Simulation summary

## bare Ru(0001), tricarbonyl(trimethylenemethane)ruthenium adsorbed on a full inhibitor layer of p-toluidine (bound by toluidine → C7H8N* + ½ H2; 1.9 per nm²), 1.57 nm² cell
transition-state theory on r²SCAN+rVV10 results
remark: not checked against measurements; it binds more strongly between the inhibitors; rates may be too high at low temperature; with estimated vibrations
Ea(molecular desorption, 250 °C) in the Arrhenius rate law: 0.49 eV
log10 of the frequency factor for molecular desorption in s⁻¹ at 250 °C: 17.6
log10(k_des/s⁻¹) for molecular desorption at 150 °C: 11.7
log10(k_des/s⁻¹) for molecular desorption at 250 °C: 12.9

## a-SiO2 with an OH site density of 4.1 sites/nm², tris(methylcyclopentadienyl)yttrium adsorbed, 1.45 nm² cell
transition-state theory on r²SCAN+rVV10 results
remark: not checked against measurements; one patch of a glass that a learned potential made; the slab has a lower form
Ea(molecular desorption, 250 °C) in the Arrhenius rate law: 1.29 eV
log10 of the frequency factor for molecular desorption in s⁻¹ at 250 °C: 19.5
log10(k_des/s⁻¹) for molecular desorption at 150 °C: 4.1
log10(k_des/s⁻¹) for molecular desorption at 250 °C: 7.1
log10(k_des/s⁻¹) for molecular desorption at 350 °C: 9.1
log10(k_des/s⁻¹) for molecular desorption at 450 °C: 10.5

## clean (100) surface of TiN, Mo(CO)6 adsorbed on a full inhibitor layer of (dimethylamino)dimethyl(octyl)silane (bound by SiMe2(nOct)(NMe2) → SiC12H28N* + ½ H2; 1.1 per nm²), 1.78 nm² cell
transition-state theory on optB88-vdW//r²SCAN+rVV10 results
remark: not checked against measurements; with estimated vibrations
Ea(molecular desorption, 250 °C) in the Arrhenius rate law: 1.01 eV
log10(k_des/s⁻¹) for molecular desorption at 150 °C: 6.8
log10(k_des/s⁻¹) for molecular desorption at 250 °C: 9.1
log10(k_des/s⁻¹) for molecular desorption at 350 °C: 10.7

## W (110), bare, MoF6 adsorbed on a full inhibitor layer of butanal (bound by butanal → C4H7O* + ½ H2; 4.0 per nm²), 1.48 nm² cell
transition-state theory on rev-vdW-DF2//r²SCAN+rVV10 results
remark: not checked against measurements; the adsorbed precursor is ionized, so this holds only at about one per cell; with estimated vibrations
Ea(molecular desorption, 400 °C) in the Arrhenius rate law: 0.75 eV
log10(k_des/s⁻¹) for molecular desorption at 250 °C: 8.1
log10(k_des/s⁻¹) for molecular desorption at 400 °C: 9.7
log10(k_des/s⁻¹) for molecular desorption at 550 °C: 10.7

## amorphous HfO2 with 6.7 OH per nm², HfCl4 adsorbed on a full inhibitor layer of 1,2,4-triazole (bound by triazole + OH* → C2H2N3* + H2O; 4.2 per nm²), less one molecule per cell,, 1.19 nm² cell
transition-state theory on HSE06-D3(BJ)//r²SCAN+rVV10 results
remark: not checked against measurements; one patch of a glass that a learned potential made; the adsorbed precursor has a lower state, perhaps behind a barrier; with estimated vibrations
Ea(molecular desorption, 250 °C) in the Arrhenius rate law: 1.51 eV
log10(k_des/s⁻¹) for molecular desorption at 150 °C: -0.4
log10(k_des/s⁻¹) for molecular desorption at 250 °C: 3.0
log10(k_des/s⁻¹) for molecular desorption at 350 °C: 5.3

## Co (0001), bare, dicarbonyl(cyclopentadienyl)cobalt adsorbed on a full inhibitor layer of aniline (bound by aniline → C6H6N* + ½ H2; 2.0 per nm²), 1.47 nm² cell
transition-state theory on rev-vdW-DF2//r²SCAN+rVV10 results
remark: not checked against measurements; the inhibitors move aside, over an unknown barrier; with estimated vibrations
Ea(molecular desorption, 250 °C) in the Arrhenius rate law: 0.60 eV
log10(k_des/s⁻¹) for molecular desorption at 150 °C: 10.1
log10(k_des/s⁻¹) for molecular desorption at 250 °C: 11.4
log10(k_des/s⁻¹) for molecular desorption at 350 °C: 12.4

## a-Ta2O5/O-Ru(EtCp)* with 4.7 OH nm⁻², formed via O-H* + Ru(EtCp)(dmpd) → O-Ru(EtCp)* + Hdmpd, H2 adsorbed, 1.27 nm² cell
transition-state theory on HSE06-D3(BJ)//r²SCAN+rVV10 results
remark: not checked against measurements; a bond of the adsorbed molecule is much longer than in the gas; one patch of a glass that a learned potential made; the precursor's own reaction is doubtful; the slab has a lower form
Ea(molecular desorption, 250 °C) in the Arrhenius rate law: 0.43 eV
log10(k_des/s⁻¹) for molecular desorption at 150 °C: 10.4
log10(k_des/s⁻¹) for molecular desorption at 250 °C: 11.3
log10(k_des/s⁻¹) for molecular desorption at 350 °C: 12.0
log10(k_des/s⁻¹) for molecular desorption at 450 °C: 12.5

## bare cubic TaN(100), distorted, tetrakis(dimethylamido)hafnium adsorbed on a full inhibitor layer of (dimethylamino)trimethylsilane (bound by SiMe3(NMe2) → SiC5H14N* + ½ H2; 1.9 per nm²), less one molecule per cell,, 1.54 nm² cell
transition-state theory on r²SCAN+rVV10 results
remark: not checked against measurements; the ideal slab's distortion is peculiar to this cell; with estimated vibrations
Ea(molecular desorption, 250 °C) in the Arrhenius rate law: 1.69 eV
log10 of the frequency factor for molecular desorption in s⁻¹ at 250 °C: 25.6
log10(k_des/s⁻¹) for molecular desorption at 150 °C: 5.5
log10(k_des/s⁻¹) for molecular desorption at 250 °C: 9.3
log10(k_des/s⁻¹) for molecular desorption at 350 °C: 11.9

## a-InGaZnO4 with an OH site density of 6.9 sites/nm², MoF6 adsorbed, 1.16 nm² cell
transition-state theory on r²SCAN+rVV10 results
remark: not checked against measurements; a lower, reacted state exists; includes a rearrangement of the surface; one patch of a glass that a learned potential made; the slab has a lower form
Ea(molecular desorption, 250 °C) in the Arrhenius rate law: 2.25 eV
log10 of the frequency factor for molecular desorption in s⁻¹ at 250 °C: 17.9
log10(k_des/s⁻¹) for molecular desorption at 150 °C: -8.9
log10(k_des/s⁻¹) for molecular desorption at 250 °C: -3.8
log10(k_des/s⁻¹) for molecular desorption at 350 °C: -0.3
log10(k_des/s⁻¹) for molecular desorption at 450 °C: 2.2

## Cu (110), bare, tetrakis(dimethylamido)hafnium adsorbed on a full inhibitor layer of aniline (bound by aniline → C6H6N* + ½ H2; 3.7 per nm²), 1.08 nm² cell
transition-state theory on r²SCAN+rVV10 results
remark: not checked against measurements; with estimated vibrations
Ea(molecular desorption, 250 °C) in the Arrhenius rate law: 0.68 eV
log10 of the frequency factor for molecular desorption in s⁻¹ at 250 °C: 19.1
log10(k_des/s⁻¹) for molecular desorption at 150 °C: 11.0
log10(k_des/s⁻¹) for molecular desorption at 250 °C: 12.5

## disordered RuO2 layer on Ru(0001), with 3.8 OH per nm² (a model of ruthenium's native oxide), trichloro(cyclopentadienyl)hafnium adsorbed, 1.57 nm² cell
transition-state theory on optB88-vdW//r²SCAN+rVV10 results
remark: not checked against measurements; a structure isn't fully relaxed; includes a change of the surface's moments; its electronic state is in doubt; one patch of a glass that a learned potential made
Ea(molecular desorption, 250 °C) in the Arrhenius rate law: 1.78 eV
log10(k_des/s⁻¹) for molecular desorption at 150 °C: -2.2
log10(k_des/s⁻¹) for molecular desorption at 250 °C: 1.9
log10(k_des/s⁻¹) for molecular desorption at 350 °C: 4.6
log10(k_des/s⁻¹) for molecular desorption at 450 °C: 6.6

## (2×1)-reconstructed Si(100) with each dimer capped by one NH2 and one H (NH2 groups all on the same side of the row), tricarbonyl(trimethylenemethane)ruthenium adsorbed on a full inhibitor layer of butanethiol (bound by BuSH + NH2* → C4H9S* + NH3; 3.4 per nm²), less one molecule per cell,, 1.18 nm² cell
transition-state theory on r²SCAN+rVV10 results
remark: not checked against measurements; with estimated vibrations
Ea(molecular desorption, 250 °C) in the Arrhenius rate law: 0.49 eV
log10 of the frequency factor for molecular desorption in s⁻¹ at 250 °C: 17.6
log10(k_des/s⁻¹) for molecular desorption at 150 °C: 11.7
log10(k_des/s⁻¹) for molecular desorption at 250 °C: 12.8